the reactant complex of the gas-phase ligand exchange MoBr4 + Si2H6 → MoHBr3 + SiH3SiH2Br, triplet | PW6B95-D3(BJ)//ωB97X-D3(BJ) (remark: not checked against measurements) | relative enthalpy at 298 K (vs. separated reactants) -16.7 kJ/mol